DFT results

## amorphous InGaZnO4, Ga atom (bonded to 5 O at 1.85 to 2.07 Å), defect-free, quenched sample 2
r2SCAN with semicore states results
remark: such values missed their lab check; a learned potential made the glass; the sign means little, as η is near 1
⁷¹Ga quadrupolar coupling constant C_Q: -24.2 MHz